{"formula": "Si(111) whose top-layer Si atoms each carry one H", "case": "etch step (*Si)3SiH + H2O(g) + NH3(g) → (*Si)3Si(OH) + H2(g) + NH3(g) (H2O replacing H, with NH3 as the proton's relay), 1.15 nm² cell", "xc": "ωB97M-V//r2SCAN+rVV10 with a CCSD(T) cluster correction", "remark": "not checked against measurements", "joint adsorption energy of both molecules prior to reaction, with negative values for bound states [eV]": -0.52, "E_rxn, isolated reactants to isolated products [eV]": -0.53, "ΔE from separated reactants to adsorbed products, prior to desorption [eV]": -0.76, "co-desorption energy of the two gaseous products [eV]": 0.24}
{"formula": "β-Si₃N₄(0001) surface with 6.0 NH₂ groups and 6.0 NH groups per nm²", "case": "etch step (*N)2(*NH)SiCl + HF(g) + H2O(g) → (*N)2(*NH)SiF + HCl(g) + H2O(g) (HF replacing Cl, with H2O as the proton's relay), 1.50 nm² cell", "xc": "HSE06-D3(BJ)//r2SCAN+rVV10 with a CCSD(T) cluster correction", "remark": "not checked against measurements", "simultaneous adsorption energy of both reactant molecules (below zero when bound) [eV]": -1.00, "E(separated products) − E(separated reactants) [eV]": -0.50, "reaction energy before product desorption (relative to isolated reactants) [eV]": -1.17, "energy to remove the two co-adsorbed product molecules to the gas phase [eV]": 0.67}